Simulation summary

| compound | space group | case | method | remark | workfunction [eV] |
|---|---|---|---|---|---|
| Mg₂Pd(101) | #140 | t_film = 4.2 Å | MS-PBEl | doubtful | 3.6 |
| Hf₅MnSb₂(101) | #140 | t_film = 7.3 Å | DFT (r2SCAN) | doubtful | 3.6 |
| Mn2Fe5Al | I4/mmm | (100) surface, 7.7 Å film | DFT (PBEsol) | - | 4.9 |
| SrCaAuAg | - | thin (110)-oriented layer, t ≈ 8 Å, outermost Ag atoms replaced with Hg | hybrid DFT (HSE06) | - | 2.8 |
| Sc₃CuZn₃Si₂(10-10) | #189 | t_film = 5.5 Å | DFT (r2SCAN) | - | 3.5 |
| TaRu₃(0001) | #194 | t_film = 6.5 Å | r²SCAN+D3(BJ)-ATM | - | 4.6 |
| TaNbN(010) | #11 | t_film = 6.2 Å | DFT (r2SCAN) | - | 3.6 |
| Pd₄Si(100) | #125 | t_film = 11.0 Å | DFT (PBEsol) | - | 4.5 |